Computed values

[DFT-r2SCAN] reduced-density amorphous InGaZnO4 (ρ = 4.75 g cm⁻³), O atom (bonded to 2 In and 2 Zn; 3.41 Å from the defect) at an O vacancy (charge +2; the missing O was bonded to 3 In; nearest metals In at 2.2 Å, In at 2.3 Å, In at 2.6 Å, Ga at 3.3 Å and Zn at 3.7 Å) (remark: such values missed their lab check; a learned potential made the glass; includes a lasting rearrangement of the glass): oxygen-17 quadrupolar coupling C_Q = -3.37 MHz, ηQ = 0.51